amorphous HfO₂ with 6.7×10¹⁴ OH/cm², (cyclopentadienyl)tris(dimethylamido)hafnium adsorbed on a full inhibitor layer of 1-octanethiol (bound by OctSH + OH* → C8H17S* + H2O; 4.2 per nm²), less one molecule per cell,, lateral cell area: 1.19 nm² | optB88-vdW//r2SCAN+rVV10 (remark: not checked against measurements; one patch of a glass that a learned potential made) | molecular ΔE_ads (negative for binding) -1.21 eV
clean (100)-oriented TiN surface, reaction 2 C8H17S* → C16H34S* + S* at a full inhibitor layer of 1-octanethiol (bound by OctSH → C8H17S* + ½ H2; 5.6 per nm²), lateral cell area: 1.78 nm² | r2SCAN+rVV10 | partial charge of the reacting Ti atom at the transition state from Bader analysis 1.87 e | partial charge of the reacting C atom at the transition state from Bader analysis 0.01 e | partial charge of the reacting S atom at the transition state from Bader analysis -0.78 e